{"compound": "IGZO", "space_group": "No. 10", "system": "Al-on-Ga substitution complexed with a Ga vacancy defect (Al_{Ga}–Vac_{Ga}), Ga and Zn ordered in rows, charge -2, spin 1/2, about Cs symmetry, nucleus: In with 6 O at 2.16 to 2.24 Å, 3.08 Å from the atom with the most spin", "method": "DD-PBE0 on HSE06 geometries", "CQ(¹¹⁵In) [MHz]": 197, "∫(ρ↑ − ρ↓) dV over the atom's Voronoi cell [electrons]": -0.002}
{"compound": "amorphous Al2O3 with 7.2 OH per nm²", "system": "reaction AlMe3 → AlMe2* + Me* (AlMe3 = trimethylaluminium) at a full inhibitor layer of aniline (bound by aniline + OH* → C6H6N* + H2O; 4.5 per nm²), 1.11 nm² cell", "method": "rev-vdW-DF2//r2SCAN+rVV10", "remark": "not checked against measurements; from a constrained structure, not a true saddle; one patch of a glass that a learned potential made; the slab has a lower form", "apparent barrier (transition state vs. separated reactants) [eV]": 1.76, "transition-state energy relative to the adsorbed state [eV]": 2.14, "ETS(inhibited) − ETS(uninhibited), each at its best site [eV]": 2.80}
{"compound": "In-doped wurtzite AlN with In on 8.33% of cation sites, filling adjacent (0001) planes one after another", "system": "Al44In4N48 supercell, cell shape and volume relaxed to zero stress", "method": "HSE06 on r2SCAN+rVV10 geometries", "remark": "this method missed its lab check", "calculated energy gap (counting any defect levels) [eV]": 4.52}
{"compound": "HfSiO4", "space_group": "I41/amd", "system": "vacancy of Hf next to a vacancy of O, charge -3, spin 1/2, about Cs symmetry, nucleus: O with 1 Si at 1.63 Å and 2 Hf at 2.12 to 2.29 Å, 3.31 Å from the atom with the most spin, mean of 2 alike", "method": "DD-PBE0 on HSE06 geometries", "remark": "the sign means little, as η is near 1", "CQ(¹⁷O) [MHz]": 3.02}
{"compound": "gas-phase dissociative electron attachment e⁻ + InEt2Cl → InEt2⁻ + Cl", "method": "PBE0-D3(BJ)//ωB97X-D3(BJ)", "remark": "not checked against measurements", "thermochemical reaction threshold ΔE(0 K) [eV]": 3.11}
{"compound": "the aqueous conversion of [NiCl3(H2O)3]⁻ (octahedral, triplet) to [NiCl3(H2O)]⁻ (tetrahedral, triplet)", "system": "balanced by liquid water", "method": "ωB97M-V/SMD//B3LYP-D4 with no outer waters", "remark": "not checked against measurements", "ΔG° at 25 °C [kJ/mol]": 10.5}
{"compound": "Ta(NH)Cl(ads) on nitrogen-terminated ε-TaN(10-11)", "method": "optB88-vdW//rev-vdW-DF2", "remark": "the same calculation in rev-vdW-DF2 missed its lab check", "E_f (vs. Ta(s), HCl(g), NH3(g), H2(g)) [eV]": -3.53}
{"compound": "Cl-covered Pt(111) at a coverage of 5.0 Cl atoms/nm², starting from the clean surface", "system": "removal of one surface atom as Pt(g), simulation cell with a 0.80 nm² cross-section parallel to the surface", "method": "r2SCAN+rVV10", "remark": "not checked against measurements; an upper bound", "lowest-energy removal cost among the sites examined, any ligands taken off the surface [eV]": 6.23}
{"compound": "gas-phase PtOCl2 fragmenting into PtOCl and atomic chlorine", "method": "ωB97M-V//ωB97X-D3(BJ)", "remark": "not checked against measurements; a ground state's spin is unsure; spin-contaminated", "bond dissociation energy at 0 K [eV]": 2.08}
{"compound": "the reaction cyclo[CH(SiH2)CHCHCHCH]* → cyclo[CH(SiH)CHCHCHCH]* + H* on Si-terminated Mo3Si(110)", "method": "harmonic transition-state theory on RPBE//rev-vdW-DF2", "log10 of the forward rate coefficient in s⁻¹ at 200 °C": 13.0, "log10 of the forward rate coefficient in s⁻¹ at 300 °C": 13.1, "log10 of the forward rate coefficient in s⁻¹ at 400 °C": 13.1, "common logarithm of the rate constant of the back reaction in s⁻¹ per site, at 300 °C and unit coverages": 11.8}
{"compound": "bare Si(001)-(2×1) surface, biaxial strain +3.0%", "system": "reaction Ge (second layer) + Si (top layer) → Ge (top layer) + Si (second layer) (direct exchange between the top two layers; the two bonded atoms swap places directly, with no adatom or vacancy to help), cell cross-section 2.51 nm² parallel to the surface", "method": "r2SCAN+rVV10", "remark": "a bare dimer is flat rather than buckled in some state; on this stretched face a flat dimer may be lower; other bonds change too", "ΔZPE of reaction [eV]": 0.00}
{"compound": "Pca2_1 Hf0.5Zr0.5O2 (010) slab in vacuum (6 cation layers)", "system": "P ∥ c, alternating Hf/Zr planes, ε_biaxial = -3%, clean", "method": "HSE06 on r2SCAN+rVV10 geometries", "remark": "not checked against measurements; the k-mesh can miss a band edge", "ionisation potential averaged over the two faces [eV]": 8.37, "electron affinity referenced to the mean vacuum level of the two surfaces [eV]": 3.16, "calculated energy gap (counting any surface states) [eV]": 5.21}